Calculated properties

Within r²SCAN+rVV10, one NO molecule in amorphous TiSi2O6 (at one cell's bottleneck, in a ring of 2 Ti, 4 Si and 6 O atoms, centred 1.88 Å from the nearest atom of the undisturbed glass, closest contact N to O 2.46 Å, at the transition state) (remark: a learned potential made the glass; the search can miss sites where the gas takes an electron or reacts) is found to have a molecular Bader charge of -0.07 e, a spin moment on the molecule normalized to the free-molecule value of 0.96, a molecular bond distance d_mol of 1.171 Å, a max. atomic displ. (host atoms) of 0.71 Å and an E_strain (glass) of 0.36 eV.